Ga₂Cs₄H₈ClF in I4/mmm, no. 139
functional: PBEsol+D3
ΔH_mix relative to Cs₂GaH₄F (P4/mmm) and Cs₂GaH₄Cl (P4/mmm): -6.854 meV atom⁻¹